First-principles data

1. hydroxylated monoclinic HfO2(-111) surface (2.3 terminal OH/nm², 2.3 bridging OH/nm²), surface Hf atom (bonded to 7 O, and to Cl of the adsorbate; 1.8 Å below the adsorbate-free surface's top heavy atom) beside intact adsorbed ZrCl4, θ = 0.76 nm⁻²: r2SCAN ΔSCF on r2SCAN+rVV10 geometries (remark: its lab check passed, but had no case like this; its calibration, in a metal, may not carry over; at best metastable, as a reacted form is lower; a bond of the surface opens; less sure for a transition metal in a compound) Hf 4f7/2 core-electron binding energy (CEBE) from the adsorbate-free substrate's vacuum level on a scale anchored to one measured line 21.46 eV